Q: What does B3LYP-D4/C-PCM with no outer waters give for the [Ni(SO3)(H2O)5] species in an aqueous medium (octahedral, triplet, ligand bound by 1 O; ligand, in any protonation state: sulfite)?
A: The harmonic frequency of the highest-energy normal mode is 3827 cm⁻¹.

Task: estimate the B3LYP-D4/C-PCM with no outer waters result for aqueous [Cu(C3H6NO3)(H2O)2] (distorted seesaw, singlet, ligand bound by 1 alcohol OH and 1 amine N, protonated at coordinated alcohol O; ligand, in any protonation state: L-serinate) (remark: a structure keeps a stray imaginary mode).
Answer: harmonic frequency of the highest-energy normal mode 3821 cm⁻¹

Task: estimate the B3LYP-D4/C-PCM with no outer waters result for [AuI2]⁻(aq) (linear singlet complex).
Answer: harmonic frequency of the highest-energy normal mode 191 cm⁻¹

Task: estimate the B3LYP-D4/C-PCM with no outer waters result for [Ru(C3H4N2)2(H2O)4]³⁺ in aqueous solution (octahedral, doublet, ligand bound by 2 ring N, protonated at ring N ×2; ligand, in any protonation state: pyrazole).
Answer: harmonic frequency of the highest-energy normal mode 3788 cm⁻¹

Q: What does B3LYP-D4/C-PCM with no outer waters give for the aqueous [IrCl6]²⁻ ion (octahedral structure, 2S + 1 = 2)?
A: The harmonic frequency of the highest-energy normal mode is 323 cm⁻¹.

Task: estimate the B3LYP-D4/C-PCM with no outer waters result for the [Zr(NH2O)(OH)3(H2O)2] species in an aqueous medium (distorted pentagonal bipyramidal, singlet, ligand bound by 1 O on N and 1 amine N; ligand, in any protonation state: hydroxylamine).
Answer: harmonic frequency of the highest-energy normal mode 3858 cm⁻¹

Q: What does B3LYP-D4/C-PCM with no outer waters give for [Ni(C7H5O2)(H2O)5]⁺(aq) (octahedral, triplet, ligand bound by 1 carboxyl O; ligand, in any protonation state: benzoate)?
A: The harmonic frequency of the highest-energy normal mode is 3825 cm⁻¹.

Q: What does B3LYP-D4/C-PCM with no outer waters give for the aqueous [Zn(C3H4N2)2(H2O)4]²⁺ ion (octahedral, singlet, ligand bound by 2 ring N, protonated at ring N ×2; ligand, in any protonation state: pyrazole)?
A: The harmonic frequency of the highest-energy normal mode is 3830 cm⁻¹.

Q: What does B3LYP-D4/C-PCM with no outer waters give for [Co(C2H2N3)(H2O)5]⁺(aq) (octahedral, quartet, ligand bound by 1 ring N; ligand, in any protonation state: 1,2,3-triazole)?
A: The harmonic frequency of the highest-energy normal mode is 3827 cm⁻¹.

Q: What does B3LYP-D4/C-PCM with no outer waters give for the aqueous [SnF5(OH)]²⁻ ion (six-coordinate octahedral, total spin 0)?
A: The harmonic frequency of the highest-energy normal mode is 3794 cm⁻¹.

Q: What does B3LYP-D4/C-PCM with no outer waters give for [Au(CH4N2S)2]⁺(aq) (linear, singlet, ligand bound by 2 S; ligand, in any protonation state: thiourea)?
A: The harmonic frequency of the highest-energy normal mode is 3670 cm⁻¹.

Task: estimate the B3LYP-D4/C-PCM with no outer waters result for aqueous [HfCl(OH)3(H2O)2] (distorted octahedral, singlet).
Answer: harmonic frequency of the highest-energy normal mode 3845 cm⁻¹

Q: What does B3LYP-D4/C-PCM with no outer waters give for [Cu(C6H5O2)(H2O)3]⁺(aq) (square pyramidal, doublet, ligand bound by 1 phenolic O and 1 phenolic OH, protonated at coordinated phenolic O; ligand, in any protonation state: catecholate)?
A: The harmonic frequency of the highest-energy normal mode is 3834 cm⁻¹.

Task: estimate the B3LYP-D4/C-PCM with no outer waters result for aqueous [Ru(NH3)3(H2O)3]³⁺ (octahedral, doublet).
Answer: harmonic frequency of the highest-energy normal mode 3794 cm⁻¹

Q: What does B3LYP-D4/C-PCM with no outer waters give for the aqueous [LaF4(OH)]²⁻ ion (singlet, trigonal-bipyramidal structure)?
A: The harmonic frequency of the highest-energy normal mode is 3815 cm⁻¹.

Task: estimate the B3LYP-D4/C-PCM with no outer waters result for [Fe(C6H4N3)(H2O)5]⁺(aq) (octahedral, quintet, ligand bound by 1 ring N; ligand, in any protonation state: benzotriazole).
Answer: harmonic frequency of the highest-energy normal mode 3832 cm⁻¹

Task: estimate the B3LYP-D4/C-PCM with no outer waters result for the [VO2(C2H4NO2)(H2O)] species in an aqueous medium (distorted trigonal bipyramidal, singlet, ligand bound by 1 amine N and 1 carboxyl O; ligand, in any protonation state: glycinate).
Answer: harmonic frequency of the highest-energy normal mode 3797 cm⁻¹

Task: estimate the B3LYP-D4/C-PCM with no outer waters result for aqueous [Cu(C5H7O2)(H2O)] (distorted T-shaped, singlet, ligand bound by 2 carbonyl O; ligand, in any protonation state: acetylacetonate).
Answer: harmonic frequency of the highest-energy normal mode 3821 cm⁻¹

Task: estimate the B3LYP-D4/C-PCM with no outer waters result for [MoCl(OH)3(H2O)2]⁻(aq) (octahedral, S = 3/2) (remark: a structure keeps a stray imaginary mode).
Answer: harmonic frequency of the highest-energy normal mode 3814 cm⁻¹

Q: What does B3LYP-D4/C-PCM with no outer waters give for the [BiF3(H2O)2] species in an aqueous medium (distorted square-pyramidal geometry, singlet state)?
A: The harmonic frequency of the highest-energy normal mode is 3825 cm⁻¹.

Q: What does B3LYP-D4/C-PCM with no outer waters give for aqueous [Al(NH2OH)(H2O)5]³⁺ (octahedral, singlet, ligand bound by 1 O on N, protonated at amine N; ligand, in any protonation state: hydroxylamine)?
A: The harmonic frequency of the highest-energy normal mode is 3802 cm⁻¹.

Q: What does B3LYP-D4/C-PCM with no outer waters give for [VO2(C2H4NO2)(OH)]⁻(aq) (distorted trigonal bipyramidal, singlet, ligand bound by 1 amine N and 1 carboxyl O; ligand, in any protonation state: glycinate)?
A: The harmonic frequency of the highest-energy normal mode is 3785 cm⁻¹.

Q: What does B3LYP-D4/C-PCM with no outer waters give for aqueous [Ga(C2H8N2)(H2O)4]³⁺ (octahedral, singlet, ligand bound by 2 amine N; ligand, in any protonation state: ethylenediamine)?
A: The harmonic frequency of the highest-energy normal mode is 3788 cm⁻¹.

Task: estimate the B3LYP-D4/C-PCM with no outer waters result for the aqueous [Ce(C4H4O6)(H2O)6]²⁺ ion (square antiprismatic, singlet, ligand bound by 1 alcohol O and 1 carboxyl O, protonated at alcohol O and carboxyl O; ligand, in any protonation state: L-tartrate).
Answer: harmonic frequency of the highest-energy normal mode 3827 cm⁻¹